* Pb3O4 [P42/mbc]: HSE06 theoretical E_gap 2.09 eV [experiment: band gap = 2.14 eV (red lead)]
* szmikite (MnSO₄·H₂O): r2SCAN+U shifted to the HSE06 gap threshold energy for direct absorption of 1 per micrometer 6.35 eV, theoretical excess of the optical onset over the energy gap 0.71 eV, threshold energy for direct absorption of 10 per micrometer 7.61 eV, direct absorption coefficient at 589 nm 0.00 per μm, ideal solar conversion efficiency of a 0.5 micron thick PV cell without phonon-assisted absorption 0.0 %
* CoCr₂Fe₃O₂₄P₆ [R3, no. 146]: r2SCAN+U shifted to the HSE06 gap RI at 589 nm (polarization ⊥ c) 1.93, refractive index for 589 nm light polarised parallel to the c-axis 1.92
* Br₆GeMnTl₂ [R3̄, no. 148]: HSE06 size of the largest magnetic moment inside any manganese atomic sphere 4.52 μ_B
* Ba₂IrSi [P3̄m1, no. 164]: r²SCAN nearest-neighbour bond length d(Ir–Si) 2.31 Å, nearest-neighbour bond length d(Ba–Ir) 3.37 Å
* CuF₂MoO₃ [P2₁/m, no. 11]: r2SCAN+U average QTAIM charge of Cu 1.42 e, average QTAIM charge of Mo 2.96 e, average QTAIM charge of O -0.97 e, average QTAIM charge of F -0.74 e
* Li2GdScF8 [I-4]: r²SCAN ΔHf -3.94 eV per atom
* Ag₂Ga₃ [P3̄m1, no. 164]: r²SCAN 4d-projected local density of states at the Fermi level per eV per silver atom 0.077, 4s-projected local density of states at the Fermi level per eV per gallium atom 0.13, 4p-projected local density of states at the Fermi level per eV per gallium atom 0.33
* AsP₃ [Cm, no. 8]: r2SCAN+rVV10 compression modulus 34 GPa
* CaCuGe₂SiSr [Fmmm, no. 69]: r²SCAN imaginary part of the dielectric constant due to interband transitions at 3 eV 13, imaginary part of the dielectric constant due to interband transitions at 5 eV 7.0
* Ir₂Ni₂Ti₃ [C2/m, no. 12]: r²SCAN ρλ figure of merit along the worst transport axis 17.8 ×10⁻¹⁶ Ω m²
* AlCs₂F₆ [Fm3̄m, no. 225]: HSE06 theoretical min. direct gap 0.94 eV
* MoPt₄Rh [C2/m, no. 12]: r²SCAN total magnetic moment per atom 0.00 Bohr magnetons per atom
* LaPt₂Ti₂ [I4/mmm, no. 139]: r²SCAN spectral width of the indefinite-permittivity range 0.00 eV, mean imaginary part of the interband dielectric function from 800 to 2500 nm 27
* AlP₂RbS₇ [C2, no. 5]: r2SCAN+rVV10 K/G 1.70, vl 4.19 km s⁻¹, transverse wave speed cT 2.41 km s⁻¹, average speed of sound 2.67 km s⁻¹, Debye temperature θD 277 K, lower limit of lattice thermal conductivity 0.61 W m⁻¹ K⁻¹
* Ba₂Bi₃Sr₃ [P6₃/mcm, no. 193]: r2SCAN+rVV10 modulus of the strontium nuclear quadrupole coupling e²Qq/h 41.0 MHz, highest Sr NQR frequency 6.72 MHz, principal component of the electric field gradient at the bismuth site 15.6 ×10²¹ V/m², (Vxx − Vyy)/Vzz at the Bi site 0.95, modulus of the bismuth nuclear quadrupole coupling e²Qq/h 159 MHz, highest Bi NQR frequency 24.5 MHz